DFT results

HSE06 hybrid DFT predicts that AlGaNb2O8 (space group Cm) has a ρ of 4.722 g/cm^3, a mean NN distance of 1.867 Å, an a of 12.30 Å, a length of lattice vector b of 3.774 Å, a lattice parameter c of 6.533 Å and a lattice parameter β (conventional cell) of 107.7 deg.

optB86b-vdW predicts that a copper substitutional on iridium (Cu_{Ir}) in NiAs-type IrSb (site fraction 1/24) has a density of states N(E) averaged over approximately E_F ± 0.4 eV of 0.482 states/eV per atom.

r2SCAN meta-GGA gives neutral antisite tantalum on the molybdenum sublattice (Ta_{Mo}) (site 5 of 5) in Mo14 Ta1 W1 (space group P4/mmm) (32-atom supercell, referenced to the pure elements) a formation energy E_f of -0.43 eV.

r2SCAN+rVV10 predicts that a sheet of Mn2 S6 Ta1 (space group C2/m) (2-layer) has a mean NN distance of 2.346 Å, a thickness d from the bottommost to the topmost atom of 8.754 Å and an average spacing between neighboring layers of 5.807 Å.

DFT (PBEsol) predicts that Nb2 Ru3 Ti1 (110) (space group P4/mmm) (t_film = 6.4 Å) has a density of states N(E) averaged over approximately E_F ± 0.2 eV of 0.911 states/eV per atom.

DFT (PBEsol) gives Cu2 Ni1 O3 (010) (space group Pmmn) (t_film = 14.0 Å) (remark: not the ground state) a magnetization M of 0.26 Bohr magnetons per atom.

HSE06 hybrid DFT gives Ag1 Au1 Mn1 (110) (space group I4mm) (t_film = 11.8 Å) (remark: doubtful) a density of states N(E) averaged over approximately E_F ± 0.2 eV of 0.317 states/eV per atom.

mBEEF predicts that La2 Ni1 Pt1 Zn4 (space group Amm2) (remark: doubtful: it includes the strain energy of another functional's geometry) has an E_f of -0.60 eV/atom.

r2SCAN meta-GGA predicts that Ni1 Ru2 Ti1 (space group P4/mmm) has an average volume per atom of 13.1 Å^3/atom.

DFT (PBEsol) gives a substitutional tantalum atom (Ta_{W}) (12-fold site) in β-W (site fraction 1/32) an a of 5.039 Å, a mean dopant-site bond length (CN = 12) of 2.832 Å and a relative change in mean atomic volume of 0.365 %.

r2SCAN meta-GGA gives P substituting for Sb in Li3SbS4 (space group I-42m) (1 in 8) a calculated largest energy gap near the Fermi level of 2.590 eV and a calculated HOMO-LUMO gap of 2.590 eV.

r2SCAN meta-GGA gives Al1 Mg2 Pt1 (space group P6_3/mmc) a calculated bandgap of 0.00 eV.

DFT (PBEsol) predicts that the (101) surface of Ir5ZnAl4 (space group P4/mmm) (11.7 Å film) has a workfunction of 4.16 eV.

DFT (PBEsol) gives a tantalum substitutional on molybdenum (Ta_{Mo}) (site 1 of 2) in Hg2 Mo2 O7 (space group P-1) (site fraction 1/8) a substitution energy E_sub of -0.98 eV.

revPBE0 gives chalcopyrite AgGaS2 (space group I-42d) a calculated largest energy gap near the Fermi level of 3.023 eV and a calculated HOMO-LUMO gap of 3.023 eV. As measured, it has a band gap of 2.7 eV (chalcopyrite, 298 K).

PET-OMat-S (machine-learned potential) gives B7 Ga1 In2 N10 (space group P1) a polycrystalline shear modulus in the Voigt-Reuss-Hill approximation of 169.8 GPa, a VRH Young's modulus of 416.6 GPa, an ω_max(Γ) of the simulation cell of 1053 cm-1, an energy of mixing ΔE_mix (reference states: InGa4N5 and InB4N5, both in space group Cm) of 59.34 meV per atom, a ν (Hill average) of 0.226 and a longitudinal sound velocity v_l (polycrystalline) of 9.473 km s⁻¹.

HSE06 hybrid DFT predicts that Au1 Sb1 Sr2 (110) (space group Fm-3m) (t_film = 13.7 Å) has a calculated bandgap of 0.54 eV.

r2SCAN meta-GGA gives neutral antisite platinum on the titanium sublattice (Pt_{Ti}) (13-fold site) in Ge2 Pt1 Ti6 (space group P-62m) (27-atom supercell, referenced to the pure elements) a formation energy E_f of 0.34 eV.

vdW-DF3-opt2 gives a neutral nitrogen-site vacancy (V_{N}) (site 4 of 4) in C1 Hf4 N3 (space group C2/m) (48-atom supercell, referenced to the pure elements) (remark: doubtful: it includes the strain energy of another functional's geometry) a formation energy E_f of 3.52 eV.

rev-vdW-DF2 gives CsCl-type LuCd (110) (space group Pm-3m) (t_film = 12.8 Å) a workfunction of 3.86 eV.

r2SCAN meta-GGA predicts that Ca3 Ge2 La1 (110) (space group Pmc2_1) (t_film = 12.7 Å) has a density of states N(E) averaged over approximately E_F ± 0.2 eV of 0.454 states/eV per atom.

DFT-LDA gives a neutral indium-site vacancy (V_{In}) (site 2 of 2) in In3 Te4 Y1 (space group R-3m) (32-atom supercell, referenced to the pure elements) (remark: doubtful: it includes the strain energy of another functional's geometry) a formation energy E_f of 0.38 eV.

DFT (PBEsol) gives the (010) surface of PdSeI2 (space group P-1) (6.3 Å film) a surface formation energy of 0.40 J/m2.

N12 gives Cd3 In3 Pd2 (space group Amm2) (remark: doubtful: it relaxed to a cell whose proportions differ from the given one's by over 8%) a density of states N(E) averaged over approximately E_F ± 0.4 eV of 0.309 states/eV per atom and an energy of mixing ΔE_mix (reference states: PdIn3 and PdCd3, both in space group Cmcm) of -27.32 meV per atom.

r2SCAN+SOC predicts that the (10-10) surface of Ti2TaRu6Al3 (space group P-3m1) (3.7 Å film) has a density of states N(E) averaged over approximately E_F ± 0.2 eV of 0.838 states/eV per atom.

DFT-LDA gives Hf1 S3 Se3 Ti1 Zr1 (space group R3) (remark: doubtful: it includes the strain energy of another functional's geometry) an energy of mixing ΔE_mix (reference states: Hf2ZrS3Se3 and Ti2ZrS3Se3, both in space group R3) of 8.011 meV per atom.

r2SCAN meta-GGA gives a neutral palladium-site vacancy (v_{Pd}) (next to 8 Pd, 2 Pt and 2 V) in Pd6 Pt2 V1 (space group Fmmm) (27-atom supercell) an average outward relaxation of the first-neighbor shell around the defect of -0.051 Å and a displacement d_max of the most displaced host atom of 0.157 Å.

HISS gives a neutral oxygen-site vacancy (V_{O}) in Cr2 O4 Ti1 (space group C2/c) (28-atom supercell) a calculated largest energy gap near the Fermi level of 2.931 eV, a calculated HOMO-LUMO gap of 2.931 eV, a total spin magnetic moment of the cell of 0.000 Bohr magnetons and a max. atomic spin moment m_s of 3.275 Bohr magnetons.

HSE06 hybrid DFT predicts that Cl6 Fe1 Fr2 Na1 (110) (space group Fm-3m) (t_film = 14.6 Å) has a calculated bandgap of 2.79 eV.

DFT (PBEsol) predicts that Ag1 As2 Sc1 (100) (space group P4/nmm) (t_film = 9.6 Å) has a surface formation energy of 1.20 J/m2.

r2SCAN meta-GGA gives a (110) film of Cu2 Gd1 In1 (t ≈ 9 Å, outermost Gd atoms replaced with Hf) a workfunction of 4.45 eV.

PET-OMat-S (machine-learned potential) predicts that a neutral aluminum-site vacancy (V_{Al}) in Al1 Cu1 F6 (space group R-3) (32-atom supercell, referenced to the pure elements) has a formation energy E_f of 15.48 eV.